KLaSn2O6 in Imm2, #44; LC-ωPBE; lowest optical-branch frequency at the BZ center (negative for an imaginary mode): -81.00 cm-1